Simulation summary

Calculations on the Ru-Co compound RuCo6 (space group C2/m) ((100)-plane biaxial strain: -0.5%) with GGA-PBEsol yield a mean density of states in a window of roughly ±0.2 eV centred on EF of 1.446 states/eV per atom, a spin polarisation of the electronic states near the Fermi level of -27.46 %, a largest single-site spin moment (m_max) of 1.661 μB, an E_strain of 0.537 meV atom⁻¹ and an average in-plane stress (σxx + σyy)/2 (tensile > 0) of -1.708 GPa.
Calculations on NbNi4 (space group R-3m) with PBEsol+SOC yield a mean density of states in a window of roughly ±0.2 eV centred on EF of 1.573 states/eV per atom, a largest single-site spin moment (m_max) of 0.585 μB and a maximum magnitude of the site-projected orbital moment of 0.050 μB.
Calculations on Zr2Hf2C3N (space group R-3m) (on the lattice of Zr2Ti2C3N) with HSE yield a mean density of states in a window of roughly ±0.2 eV centred on EF of 0.119 states/eV per atom.
With MS-PBEl, we obtain for the Mn-Co compound MnCo7 (space group P-6m2) a mean density of states in a window of roughly ±0.2 eV centred on EF of 1.007 states/eV per atom, a spin polarisation of the electronic states near the Fermi level of -55.63 % and a largest single-site spin moment (m_max) of 2.930 μB.
Calculations on chromium hafnium carbide (Cr2Hf2C3) (space group R3m) with r²SCAN (remark: doubtful: the average over energy may be far from the value at the Fermi level itself, and can even change the other way) yield a mean density of states in a window of roughly ±0.2 eV centred on EF of 0.245 states/eV per atom.
With HSE12s, we obtain for titanium carbide (Ti6C) (space group P-31m) (keeping the Hf6C lattice) a mean density of states in a window of roughly ±0.2 eV centred on EF of 0.339 states/eV per atom.
Calculations on the Pd-Co-Au-In compound PdCoAuIn (space group Pmmm) with PBEsol+SOC yield a mean density of states in a window of roughly ±0.2 eV centred on EF of 1.041 states/eV per atom, a largest single-site spin moment (m_max) of 1.168 μB and a maximum magnitude of the site-projected orbital moment of 0.093 μB.
Calculations on lanthanum gold aluminum germanide (La2Au3Al4Ge) (space group P-4m2) (uniaxial [100] strain of -1%) with GGA-PBEsol yield a mean density of states in a window of roughly ±0.2 eV centred on EF of 0.382 states/eV per atom, an E_strain of 0.585 meV atom⁻¹ and a uniaxial normal stress (compression negative) of -0.975 GPa.
Calculations on the Mn-Pt-Cu compound Mn3Pt4Cu (space group P4/mmm) with MVS (remark: not the ground state) yield a mean density of states in a window of roughly ±0.2 eV centred on EF of 0.320 states/eV per atom, a spin polarisation of the electronic states near the Fermi level of -26.70 % and a largest single-site spin moment (m_max) of 4.108 μB.
Calculations on cobalt rhodium arsenide (CoRhAs2) (space group P2_1/m) with HSE yield a mean density of states in a window of roughly ±0.2 eV centred on EF of 0.341 states/eV per atom.
With HSE, we obtain for the Cr-Au compound CrAu3 (space group Pm-3m) ((001)-plane biaxial strain: -1%) a mean density of states in a window of roughly ±0.2 eV centred on EF of 0.240 states/eV per atom, a spin polarisation of the electronic states near the Fermi level of -31.51 % and a largest single-site spin moment (m_max) of 4.145 μB.
Calculations on TaGe (space group Fm-3m) with AM05 yield a mean density of states in a window of roughly ±0.2 eV centred on EF of 0.611 states/eV per atom, a Fermi-surface average of vF of 5.958 10⁵ m/s, a polycrystalline shear modulus in the Voigt-Reuss-Hill approximation of 65.19 GPa, a Hill-averaged Young's modulus of 172.8 GPa, a C11 of 406.7 GPa and a C12 of 44.45 GPa.
With GGA-PBEsol, we obtain for the Pt-Mn compound PtMn8 (space group I4/mmm) a mean density of states in a window of roughly ±0.2 eV centred on EF of 1.295 states/eV per atom.
With GGA-PBEsol, we obtain for the V-Mo-Mn compound V4Mo3Mn2 (space group P-3m1) (pressure: 8 GPa) a mean density of states in a window of roughly ±0.2 eV centred on EF of 0.500 states/eV per atom.
With GGA-PBEsol, we obtain for Au5Sn (space group R32) (-3% biaxial strain in the (0001) plane) (remark: doubtful: the k-mesh, or the interpolation on it, may be too coarse) a mean density of states in a window of roughly ±0.2 eV centred on EF of 0.273 states/eV per atom and an E_strain of 23.98 meV atom⁻¹.
Calculations on V3Al (space group P63/mmc) with DFT-LDA yield a mean density of states in a window of roughly ±0.2 eV centred on EF of 1.610 states/eV per atom.